First-principles data

Formula & Space group & Case & experiment & Functional & Remark & Result \\
\hline
BaP$_{8}$ & No. 2 & 600 K & - & DFT-r2SCAN & - & frequency at 50% cumulative lattice thermal conductivity 39 cm^-1; frequency at 90% cumulative lattice thermal conductivity 139 cm^-1 \\
La$_{2}$Rh$_{3}$Si$_{5}$ & No. 72 & - & superconducting temperature = 4.45 K (oI40 (Co3Si5U2 type)) & DFT-r2SCAN & - & electron-phonon coupling strength 0.65; partial λ of the lowest three phonon branches relative to λ$_{tot}$ 21 %; superconducting transition temperature 3.4 K; T$_{c}$ (anisotropic) 3.7 K; superconducting transition temperature from the McMillan formula 3.9 K; superconducting transition temperature from the Allen–Dynes formula 4.0 K \\
AlSiS & No. 166 & - & - & r2SCAN+rVV10 & - & average Al vibrational frequency ω$_{av}$ 296 cm^-1; average Si vibrational frequency ω$_{av}$ 344 cm^-1; average S vibrational frequency ω$_{av}$ 246 cm^-1 \\
Na$_{2}$Co(SeO$_{4}$)$_{2}$·2H$_{2}$O & No. 2 & - & - & r2SCAN+U & - & maximum phonon wavenumber 3478 cm^-1; highest LO phonon frequency at Γ 3478 cm^-1; average phonon frequency 652 cm^-1; Debye temperature θ$_{D}$ from the average phonon frequency 1250 K; maximum phonon gap 1544 cm^-1; zero-point energy (ZPE) 121.2 meV per atom \\
Cu3POSe3 & Cm & - & - & DFT-r2SCAN & - & F$_{vib}$ including zero-point energy at 50 K 37 meV per atom; F$_{vib}$ including zero-point energy at 100 K 32 meV per atom; F$_{vib}$ including zero-point energy at 200 K 11 meV per atom; F$_{vib}$ including zero-point energy at 298 K -20 meV per atom; F$_{vib}$ including zero-point energy at 600 K -157 meV per atom; F$_{vib}$ including zero-point energy at 1000 K -397 meV per atom \\
AgAsO3 & R-3 & - & - & DFT-r2SCAN & without LO-TO splitting & highest phonon wavenumber at q = 0 (without LO–TO splitting) 725 cm^-1 \\
Gd$_{2}$GeO$_{5}$ & No. 15 & 300 K & - & DFT-r2SCAN & - & frequency at 50% cumulative lattice thermal conductivity for 100 nm grains 52 cm^-1; frequency at 90% cumulative lattice thermal conductivity for 100 nm grains 197 cm^-1 \\
pyrochlore Dy$_{2}$Tc$_{2}$O$_{7}$ & - & - & - & DFT-r2SCAN & - & average Dy vibrational frequency ω$_{av}$ 122 cm^-1; average Tc vibrational frequency ω$_{av}$ 247 cm^-1; average O vibrational frequency ω$_{av}$ 438 cm^-1 \\
SrGaSbO5 & C2/c & - & - & DFT-r2SCAN & - & maximum phonon wavenumber 830 cm^-1; average phonon frequency 365 cm^-1; Debye temperature θ$_{D}$ from the average phonon frequency 700 K; maximum phonon gap 75 cm^-1; zero-point energy (ZPE) 67.9 meV per atom; c$_{V}$(298 K) 0.420 J/(g K) \\
Y$_{3}$Ag$_{2}$Al$_{9}$ & No. 71 & - & - & DFT-r2SCAN & - & Tc with μ* = 0.10 0.00 K; Tc with μ* = 0.16 0.00 K \\
BiIn$_{3}$S$_{4}$ & No. 9 & - & - & r2SCAN+rVV10 and r2SCAN & - & maximum longitudinal piezoelectric modulus e 0.73 C m⁻²; maximum longitudinal piezoelectric strain coefficient 19.0 pC/N; maximum shear piezoelectric response d$_{shear}$ 38.6 pC/N; magnitude of the piezoelectric charge constant under hydrostatic pressure 16.7 pC/N; maximum longitudinal piezoelectric voltage coefficient g$_{33}$* 127 mV m/N; maximum thickness-mode electromechanical coupling coefficient k_t² 8.1 % \\
monoclinic lithium carbonate & - & - & - & DFT-r2SCAN & - & rms vibrational amplitude of lithium along a single axis at T = 298 K 0.118 Å; rms vibrational amplitude of carbon along a single axis at T = 298 K 0.090 Å; rms vibrational amplitude of oxygen along a single axis at T = 298 K 0.113 Å \\
RbY(TeO$_{3}$)$_{2}$ & No. 62 & - & - & DFT-r2SCAN & - & position of the strongest infrared absorption band 690 cm^-1; infrared intensity I$_{IR}$ of the strongest IR-active phonon 1832 km/mol; sum of infrared (IR) band intensities 5853 km/mol; highest LO frequency of the IR-active modes 822 cm^-1 \\
Ag$_{2}$In$_{2}$Te$_{3}$S & No. 5 & valence-band holes & - & r2SCAN+SOC & The undoped crystal's own electrons and holes change the coefficient by 10 μV/K or more up to 10¹⁸ per cm³ at 600 K and up to 10¹⁹ at 900 K, and the second set's often at heavier doping and lower temperature too. Those values, of which some even have their sign reversed, hang on the gap, and on giving electrons and holes the same relaxation time. r2SCAN usually makes a gap too narrow. HSE06 gives these bands a gap of 0.94 eV & thermopower at 600 K for a doping level of 1e+18 cm⁻³ 536 μV/K; thermopower at 600 K for a doping level of 1e+19 cm⁻³ 372 μV/K; thermopower at 600 K for a doping level of 1e+20 cm⁻³ 200 μV/K; thermopower at 600 K for a doping level of 1e+21 cm⁻³ 81 μV/K \\
alpha-ZrSi & Pnma & - & - & DFT-r2SCAN & - & rms vibrational amplitude of zirconium along a single axis at T = 298 K 0.058 Å; rms vibrational amplitude of silicon along a single axis at T = 298 K 0.064 Å \\
CuAuF$_{5}$ & No. 15 & - & - & r2SCAN+rVV10 & without LO-TO splitting & highest phonon wavenumber at q = 0 (without LO–TO splitting) 593 cm^-1 \\
MgHf$_{2}$O$_{5}$ & No. 63 & 300 K & - & DFT-r2SCAN & - & frequency at 50% cumulative lattice thermal conductivity 49 cm^-1; frequency at 90% cumulative lattice thermal conductivity 141 cm^-1 \\
AgGa(SeO4)2 & C2/m & electrons & - & HSE06+SOC & - & thermopower at 300 K for a doping level of 1e+18 cm⁻³ -383 μV/K; thermopower at 300 K for a doping level of 1e+19 cm⁻³ -194 μV/K; thermopower at 300 K for a doping level of 1e+20 cm⁻³ -59 μV/K \\
Sr$_{2}$BiAlS$_{5}$ & No. 36 & - & - & DFT-r2SCAN & - & powder d$_{eff}$ 4.00 pm/V; largest nonlinear optical coefficient d with fundamental and second harmonic polarised in the same direction 7.05 pm/V; Miller's rule coefficient Δ 0.035 pm/V \\
Rh$_{5}$Ga$_{6}$ & No. 71 & - & - & DFT-r2SCAN & - & ω$_{p}$ 4.3 eV; RMS Fermi speed 0.59 ×10⁶ m/s; N(E$_{F}$) for both spins 0.29 per eV per atom; electron-phonon coupling strength 0.31; transport e-ph coupling strength (λ$_{tr}$) 0.30; phonon energy at which the cumulative transport electron-phonon coupling reaches half its total 14 meV \\
AlTaO4 & I41/a & - & - & DFT-r2SCAN & - & maximum phonon wavenumber 899 cm^-1; highest LO phonon frequency at Γ 892 cm^-1; average phonon frequency 447 cm^-1; Debye temperature θ$_{D}$ from the average phonon frequency 858 K; maximum phonon gap 0 cm^-1; zero-point energy (ZPE) 83.2 meV per atom \\
aluminum fluoride (AlF$_{3}$) & No. 204 & valence-band holes & - & r2SCAN+SOC & The holes are so heavy that they may hop rather than move in bands, which the calculation assumes & thermopower at 900 K for a doping level of 1e+18 cm⁻³ 903 μV/K; thermopower at 900 K for a doping level of 1e+19 cm⁻³ 705 μV/K; thermopower at 900 K for a doping level of 1e+20 cm⁻³ 506 μV/K; thermopower at 900 K for a doping level of 1e+21 cm⁻³ 307 μV/K \\
C54-titanium disilicide & - & - & - & DFT-r2SCAN & - & TCR at 300 K 0.42 % per K; volume resistivity at 77 K 0.73 micro-ohm cm; lowest 8 nm nanowire resistivity among the three axes at 300 K 22 micro-ohm cm; current-weighted electron mean free path at 300 K 12 nm; Drude scattering time τ at 300 K 15 fs; κ$_{el}$ at 300 K from the Wiedemann–Franz relation 66 W/m-K \\
BaSrMnSe$_{3}$ & No. 62 & - & - & r2SCAN+rVV10 & - & F$_{vib}$ including zero-point energy at 50 K 22 meV per atom; F$_{vib}$ including zero-point energy at 100 K 16 meV per atom; F$_{vib}$ including zero-point energy at 200 K -9 meV per atom; F$_{vib}$ including zero-point energy at 298 K -46 meV per atom; F$_{vib}$ including zero-point energy at 600 K -204 meV per atom; F$_{vib}$ including zero-point energy at 1000 K -472 meV per atom \\
monoclinic ferroelectric tin thiohypodiphosphate & - & 300 K & thermal conductivity = 0.5 W/(m K) (single crystal, 298 K, component along Cartesian axis 1) & r2SCAN+rVV10 & - & phonon thermal conductivity (κ$_{ph}$) 0.67 W/m-K; k$_{L}$ (no isotope scattering) 0.67 W/m-K; κ$_{L}$ at 100 nm grain size 0.55 W/m-K; lattice component of thermal diffusivity 0.44 mm²/s; isochoric heat capacity Cv 1.54 MJ/(m³ K); mode-heat-capacity-weighted average anharmonic linewidth as a percentage of frequency 5.3 \\
BaAg$_{2}$SiTe$_{3}$S & No. 8 & valence-band holes & - & HSE06+SOC & - & maximum PF/τ at 300 K with a Seebeck coefficient of at least 100 μV/K in magnitude 2.6 ×10¹⁰ W/(m K² s); maximum PF/τ at 600 K with a Seebeck coefficient of at least 100 μV/K in magnitude 7.5 ×10¹⁰ W/(m K² s); maximum PF/τ at 900 K with a Seebeck coefficient of at least 100 μV/K in magnitude 23 ×10¹⁰ W/(m K² s) \\
ordered Mg$_{0.8}$Zn$_{0.2}$Se & No. 160 & - & - & r2SCAN+rVV10 & - & rms displacement of Mg along c at 298 K 0.124 Å; rms thermal displacement of Mg atoms normal to the c axis at 298 K 0.124 Å; rms displacement of Zn along c at 298 K 0.121 Å; rms thermal displacement of Zn atoms normal to the c axis at 298 K 0.124 Å; rms displacement of Se along c at 298 K 0.113 Å; rms thermal displacement of Se atoms normal to the c axis at 298 K 0.113 Å \\
Ti$_{3}$Ni$_{4}$Sb$_{4}$ & No. 121 & - & - & DFT-r2SCAN & - & static k value 25 \\
orthorhombic BeSiN2 & Pna21 & - & - & DFT-r2SCAN & - & F$_{vib}$ including zero-point energy at 50 K 118 meV per atom; F$_{vib}$ including zero-point energy at 100 K 117 meV per atom; F$_{vib}$ including zero-point energy at 200 K 116 meV per atom; F$_{vib}$ including zero-point energy at 298 K 111 meV per atom; F$_{vib}$ including zero-point energy at 600 K 69 meV per atom; F$_{vib}$ including zero-point energy at 1000 K -34 meV per atom \\
ZnBeTe$_{2}$ & No. 115 & valence-band holes & - & r2SCAN+SOC & - & thermopower at 600 K for a doping level of 1e+18 cm⁻³ 523 μV/K; thermopower at 600 K for a doping level of 1e+19 cm⁻³ 331 μV/K; thermopower at 600 K for a doping level of 1e+20 cm⁻³ 169 μV/K; thermopower at 600 K for a doping level of 1e+21 cm⁻³ 58 μV/K \\
CaW2O6 & C2/m & at 600 K & - & r2SCAN+U & - & frequency at 50% cumulative lattice thermal conductivity 63 cm^-1; frequency at 90% cumulative lattice thermal conductivity 263 cm^-1 \\
ZnS2 & Pa-3 & - & - & DFT-r2SCAN & - & Frohlich constant for electrons 1.15; electron polaron binding energy E$_{p}$ 34 meV; effective mass of the electron polaron 0.66 m₀; α$_{h}$ 1.28; polaron binding energy E$_{p}$ (holes) 37 meV; effective mass of the hole polaron 0.69 m₀ \\